Computed values

rev-vdW-DF2 run on a bilayer of HfSSe (S-Hf-Se from the bottom) on GaSe in AbbA CbA stacking, sites lettered from the bottom, anions in capitals, strained to a common lattice (remark: not checked against measurements) finished: potential step (top vacuum minus bottom vacuum) = -47.9 mV, wavenumber of the rigid-layer shear mode = 14.2 cm⁻¹, rigid-layer breathing mode frequency = 26.9 cm⁻¹
rev-vdW-DF2 run on Al-terminated Al3Ta(110) with 17.2 Al per nm² preadsorbed plus adsorbed atomic Ta, surface cell area 1.4 nm² (remark: the surface itself rearranges; an adsorbed state may be short-lived) finished: q_Bader(ads) = -1.11 e, ΔWF on adsorption = -0.11 eV, highest harmonic vibrational frequency of the adsorbate = 139 cm⁻¹
rev-vdW-DF2 run on reaction Al(N(CH3)2)* → Al* + N(CH3)2* on Al-terminated D023-ZrAl3(110) (remark: this method puts whole depositions too far uphill) finished: reaction energy E_rxn, non-interacting separate adsorbates = -0.59 eV
HSE06 on r2SCAN geometries run on Rh interstitial in a-GeSe, charge q = +2, EF − E_VBM = Eg/2, mean of the per-cell minimum-energy sites (remark: not checked against measurements; a learned potential made the glass) finished: solution energy with a gas-phase Rh atom as reference = -5.17 eV
r2SCAN+rVV10 run on amorphous AlOF, ligand transfer F* + HCOOH → HCOO* + HF, which hands HCOO to a top Al atom (originally bonded to 4 F and 2 O), 1.39 nm² cell (remark: this method missed its lab check on barriers; a higher saddle may lie on the way; one site of one small amorphous model; other bonds change too; the barrier may be largely the molecule's release from another site; the starting site has a lower form) finished: activation energy Ea, referenced to the adsorbed state = 2.25 eV
HSE06-D3(BJ)//r2SCAN+rVV10 run on otherwise adsorbate-free Si(001)-(2×1) capped by one monolayer of Ge, reaction PHC(CH3)3* → PH* + H* + CH2C(CH3)2(g) (β-hydride elimination; the group's β H atom goes to a surface Ge atom that is two bonds from its site) at the two atoms of one dimer (Ge-PHC(CH3)3 and Ge-H), 2.36 nm² surface cell (remark: not checked against measurements) finished: reaction energy including product desorption = 1.76 eV, reaction energy to the adsorbed products, before desorption = 1.21 eV, desorption energy of the volatile product = 0.55 eV
r2SCAN run on HfZrO4 (space group Pc), Al on Zr's site next to Ta on Hf's site, an ordered alloy, in its lowest form at each charge (remark: its two charges lie on unlike sites or axes; not checked against measurements) finished: trap level Et − Ev (-1/-2) = 4.37 eV, rate of change with pressure of ET − EV for the (-1/-2) level = 41 meV/GPa, pressure coefficient of the energy separation from the (-1/-2) level up to the CBM = -28 meV/GPa
r2SCAN+rVV10 run on hexafluorobutadiene adsorbed on chlorinated monoclinic HfO2(-111), with 2.3 terminal Cl and 6.9 bridging Cl per nm², undissociated, 0.76 molecules/nm² finished: closest nonbonded contact between adsorbate F and surface Hf = 3.71 Å
r2SCAN on r2SCAN+rVV10 geometries run on 2H-WSe2 (space group P63/mmc) with Cl replacing 1.56% of the Se atoms (5.0×10²⁰ cm⁻³), layered bulk, periodic dopants (q = 0), undoped r2SCAN+rVV10 cell, w/o SOC (remark: the same calculation in HSE06 missed its lab check) finished: rigid-band optical mass m*_opt along c of the undoped crystal at matched electron density = 0.527 mₑ, optical effective mass normal to c of the undoped host at the same electron density in the rigid-band approximation = 0.583 mₑ
B3LYP-D4/C-PCM run on the aqueous cleavage of the Si-Br bond of Si(SiH3)3-Br (a cluster model of silicon after a halogen's etch) by OH⁻, 1 further explicit water, etchant at 1 mol/L, direct path with no adduct (remark: this method missed its lab check; rough, as its top isn't a saddle; with so few waters the barrier may be far off) finished: increase in Gibbs energy at 25 °C across the pair of points setting the barrier in ωB97M-V = 34.0 kJ mol⁻¹
r2SCAN-D4//ωB97X-D3(BJ) run on gas-phase ligand exchange Hf(N(CH3)2)3Cp + Si2H6 → HfH(N(CH3)2)2Cp + CH3N(CH3)SiH2SiH3 (remark: not checked against measurements; the saddle lies below the separated products) finished: enthalpy of the singlet transition state relative to the separated reactants at 298 K = 31.1 kJ mol⁻¹
r2SCAN run on F-43m ZnTe containing 5.6×10²⁰ cm⁻³ of Li_Zn defects (3.12% of Zn sites), periodic dopant array, charge state q = 0, cell fixed to the undoped r2SCAN+rVV10 lattice, no SOC (remark: the same calculation in HSE06 missed its lab check) finished: calculated band-gap change ΔEg for jellium hole doping of the pure host to the same carrier concentration = 0.010 eV, optical band gap widening (undoped host, same hole concentration, jellium background) = 0.300 eV, optical mass of the pristine host at the same hole density with compensating jellium = 0.525 mₑ, unscreened plasma energy Ep of the host crystal with the same hole density compensated by jellium instead of dopant ions = 1.21 eV
transition-state theory on RPBE with PBEsol's prefactor run on isolated Rh adatom at an Bi-alloyed A-type step edge on Rh(111) (Bi in alternate edge sites) (remark: the same calculation in r2SCAN+rVV10 missed its lab check on barriers; the adatom is metastable, as it's lower once it enters or rearranges the surface; the added element's arrangement is assumed; the prefactor is assumed, and may be tenfold off) finished: terrace hopping rate per path at 25 °C = 3.8e+10 s⁻¹, terrace hopping rate per path at 100 °C = 9.6e+10 s⁻¹
rev-vdW-DF2 + harmonic transition-state theory run on H diffusing outward at the Ru(10-11) surface, H adlayer of 15.1 atoms nm⁻² (10 per cell), least tightly bound atom moving from its most stable site in the top 2.15 Å back to the most stable site on the surface, others staying on the surface, no tunneling (remark: not checked against measurements; the saddle leads to a state with another adatom moved) finished: base-10 logarithm of the rate constant in s⁻¹ at 200 °C = 7.7, base-10 logarithm of the rate constant in s⁻¹ at 300 °C = 8.6, base-10 logarithm of the rate constant in s⁻¹ at 400 °C = 9.3
RPBE//r2SCAN+rVV10 run on GaN (10-10) slab with every top Ga bonded to one OH and every top N to one H, plus 1.0 adsorbed HCl per nm², removal of one surface atom as NH3(g), 0.99 nm² surface cell (remark: not checked against measurements; a rebuilt layer, which a real surface needn't reach; an upper bound) finished: lowest-energy removal cost among the sites examined, any ligands taken off the surface = 0.14 eV
HSE06 run on Si, complex formed by substitutional C and substitutional Bi, energetically preferred configuration in each charge state finished: P_min (q = +1, EF at VBM), lowest principal value of the elastic dipole tensor Pij (P > 0 for expansion) = -5.7 eV, elastic dipole P_mid (intermediate eigenvalue, positive for outward expansion of the crystal), charge +1, EF = VBM = -5.7 eV, largest elastic dipole eigenvalue at charge +1, Fermi energy at the valence-band maximum (positive if the lattice expands) = -3.0 eV